{"formula": "w-AlN", "case": "scandium substituting for aluminum adjacent to a vacancy on the nitrogen sublattice, charge +2, spin 1/2, about Cs symmetry, nucleus: Al with 3 N at 1.82 to 1.84 Å, 3.43 Å from the atom with the most spin", "xc": "HSE06", "remark": "the isotropic part lacks core polarization", "isotropic ²⁷Al hyperfine coupling a [MHz]": -8.15, "axial ²⁷Al hyperfine coupling b (A∥ = a + 2b) [MHz]": 1.85}